Calculated properties

| compound | system | method | remark | ²⁹Si principal hyperfine coupling constant (smallest in magnitude) [MHz] | middle principal silicon-29 HFC value by magnitude [MHz] | ²⁹Si A-tensor eigenvalue of greatest magnitude [MHz] |
|---|---|---|---|---|---|---|
| silicon | Hf interstitial, charge +2, spin 1, about C3v symmetry, nucleus: Si with 4 Si at 2.33 to 2.52 Å and 1 Hf at 2.52 Å, 2.52 Å from the atom with the most spin, mean of 3 alike | HSE06 | the ground state is unsure; the isotropic part lacks core polarization | -7.60 | -7.74 | -11.6 |